{"formula": "MgHgZnTe3", "sg": "Imm2", "xc": "PBEsol+U", "hole conductivity effective mass (directional harmonic mean) [m_0]": 0.178}
{"formula": "Pb2Cs2Cl3I3", "sg": "No. 115", "xc": "DFT (PBE)", "hole conductivity effective mass (directional harmonic mean) [m_0]": 0.163}
{"formula": "indium aluminum fluoride (InAl2F9)", "sg": "No. 123", "case": "pressure: 6 GPa", "xc": "DFT (PBEsol)", "hole conductivity effective mass (directional harmonic mean) [m_0]": 2.698}
{"formula": "cadmium zinc sulfide (CdZn4S5)", "sg": "No. 160", "case": "+2% uniaxial strain parallel to [0001]", "xc": "DFT (PBEsol)", "hole conductivity effective mass (directional harmonic mean) [m_0]": 0.510, "ΔE vs. the undeformed cell [meV atom⁻¹]": 2.724, "uniaxial stress (tension positive) [GPa]": 2.303}
{"formula": "indium gallium aluminum nitride (In2Ga5AlN8)", "sg": "No. 8", "case": "biaxial ε_∥ = +3%, (100) plane", "xc": "DFT (PBE)", "hole conductivity effective mass (directional harmonic mean) [m_0]": 0.299, "ΔE vs. the undeformed cell [meV atom⁻¹]": 21.78, "half-trace of the in-plane stress tensor (compression negative) [GPa]": 8.650}
{"formula": "hafnium tungsten oxide (HfWO5)", "sg": "No. 6", "xc": "DFT (PBEsol)", "hole conductivity effective mass (directional harmonic mean) [m_0]": 2.154}
{"formula": "Mg5Se4Te", "sg": "No. 44", "xc": "DFT (PBEsol)", "hole conductivity effective mass (directional harmonic mean) [m_0]": 0.560}
{"formula": "BaGeF4", "sg": "No. 129", "xc": "r2SCAN+rVV10", "hole conductivity effective mass (directional harmonic mean) [m_0]": 1.944}
{"formula": "Al2PAs", "sg": "No. 160", "xc": "DFT (PBE)", "hole conductivity effective mass (directional harmonic mean) [m_0]": 0.285}
{"formula": "ZrGeO4", "sg": "Pmma", "xc": "RPBE", "hole conductivity effective mass (directional harmonic mean) [m_0]": 2.453}
{"formula": "strontium zirconium titanium oxide (Sr4ZrTi3O12)", "sg": "No. 47", "xc": "r2SCAN meta-GGA", "hole conductivity effective mass (directional harmonic mean) [m_0]": 1.300}
{"formula": "BaAl2SnO6", "sg": "I-42m", "xc": "DFT (PBEsol)", "hole conductivity effective mass (directional harmonic mean) [m_0]": 0.947}
{"formula": "gold cadmium manganese chloride (Au2CdMnCl6)", "sg": "No. 146", "xc": "DFT (PBEsol)", "remark": "doubtful", "hole conductivity effective mass (directional harmonic mean) [m_0]": 1.406}
{"formula": "ottemannite Sn2S3", "sg": "Pnma", "case": "+1.5% shear strain between [010] and [001]", "xc": "DFT (PBE)", "hole conductivity effective mass (directional harmonic mean) [m_0]": 0.705}
{"formula": "scandium lead niobium oxide (ScPb2NbO6)", "sg": "No. 123", "xc": "DFT (PBEsol)", "remark": "doubtful", "hole conductivity effective mass (directional harmonic mean) [m_0]": 0.457}
{"formula": "BaK3Se2Cl", "sg": "No. 123", "xc": "DFT-LDA", "hole conductivity effective mass (directional harmonic mean) [m_0]": 0.494}
{"formula": "ScGe2SbS5", "sg": "No. 156", "xc": "DFT-LDA", "hole conductivity effective mass (directional harmonic mean) [m_0]": 1.097}
{"formula": "Zn2Sn2S3Se", "sg": "No. 156", "xc": "DFT-LDA", "hole conductivity effective mass (directional harmonic mean) [m_0]": 0.437}
{"formula": "indium aluminum nitride (InAl2N3)", "sg": "No. 36", "case": "+0.75% uniaxial strain parallel to [001]", "xc": "r2SCAN meta-GGA", "remark": "doubtful", "hole conductivity effective mass (directional harmonic mean) [m_0]": 0.758}
{"formula": "MgSiO3", "sg": "C2/m", "xc": "optB88-vdW", "hole conductivity effective mass (directional harmonic mean) [m_0]": 2.696}
{"formula": "SiH", "sg": "No. 164", "case": "biaxial ε_∥ = -3%, (0001) plane", "xc": "rev-vdW-DF2", "remark": "doubtful", "hole conductivity effective mass (directional harmonic mean) [m_0]": 0.295}
{"formula": "indium aluminum arsenide (In2Al3As5)", "sg": "No. 160", "case": "ε_biax = +3% in the (0001) plane, all other strains zero", "xc": "DFT (PBE)", "hole conductivity effective mass (directional harmonic mean) [m_0]": 0.125}
{"formula": "barium calcium titanium oxide (BaCaTi2O6)", "sg": "No. 6", "case": "pressure: 4 GPa", "xc": "PW91", "hole conductivity effective mass (directional harmonic mean) [m_0]": 1.205}
{"formula": "InGaSe2", "sg": "R3m", "xc": "PBE+D3(BJ)", "hole conductivity effective mass (directional harmonic mean) [m_0]": 0.120, "polycrystalline shear modulus in the Voigt-Reuss-Hill approximation [GPa]": 17.29, "polycrystalline Young's modulus (Hill) [GPa]": 43.18, "elastic constant C11 [GPa]": 75.03, "elastic constant C12 [GPa]": 21.72}
{"formula": "lanthanum yttrium lutetium oxide (La2YLuO6)", "sg": "No. 156", "case": "+0.5% uniaxial strain parallel to [0001]", "xc": "AM05", "hole conductivity effective mass (directional harmonic mean) [m_0]": 1.099}
{"formula": "thortveitite-type In2Si2O7", "xc": "DFT (PBE)", "remark": "doubtful", "hole conductivity effective mass (directional harmonic mean) [m_0]": 2.133}
{"formula": "B2NP", "sg": "No. 160", "xc": "GFN1-xTB (tight binding)", "hole conductivity effective mass (directional harmonic mean) [m_0]": 0.321, "polycrystalline shear modulus in the Voigt-Reuss-Hill approximation [GPa]": 170.8, "polycrystalline Young's modulus (Hill) [GPa]": 404.6, "elastic constant C11 [GPa]": 412.4, "elastic constant C12 [GPa]": 83.87}
{"formula": "Ba2ScTaO6", "sg": "P4/mmm", "case": "-3.6% biaxial strain in the (001) plane", "xc": "DFT (PBEsol)", "remark": "doubtful", "hole conductivity effective mass (directional harmonic mean) [m_0]": 1.573}
{"formula": "ScGa2In3N6", "sg": "C2/m", "xc": "DFT (PBEsol)", "hole conductivity effective mass (directional harmonic mean) [m_0]": 0.601}
{"formula": "CuPt-ordered AlInP2", "xc": "PW91", "hole conductivity effective mass (directional harmonic mean) [m_0]": 0.271}
{"formula": "scandium indium gallium nitride (Sc3InGaN5)", "sg": "No. 160", "xc": "DFT (PBEsol)", "hole conductivity effective mass (directional harmonic mean) [m_0]": 0.608}
{"formula": "SrFe2P4O14", "sg": "P-1", "case": "-3% biaxial strain in the (001) plane", "xc": "rSCAN", "remark": "not the ground state; doubtful", "hole conductivity effective mass (directional harmonic mean) [m_0]": 1.570}